We ran DFT (r2SCAN) on B on Si's site next to interstitial K in alpha-quartz SiO2 (space group P3221) (charge 0) (remark: such values missed their lab check) and found that its initial-state O 1s binding-energy shift from the perfect crystal (one atom 1.5 Å from the defect's centre, the lower in value of 2 sorts there) is -0.95 eV, its initial-state O 1s binding-energy shift from the perfect crystal (one atom 1.5 Å from the defect's centre, the higher in value of 2 sorts there) is -0.80 eV, its initial-state O 1s binding-energy shift from the perfect crystal (one atom 2.0 Å from the defect's centre) is -0.96 eV, its initial-state Si 2p binding-energy shift from the perfect crystal (one atom 2.7 Å from the defect's centre) is -0.03 eV, its initial-state O 1s binding-energy shift from the perfect crystal (one atom 2.8 Å from the defect's centre) is -1.13 eV and its initial-state Si 2p binding-energy shift from the perfect crystal (one atom 3.0 Å from the defect's centre) is -0.32 eV.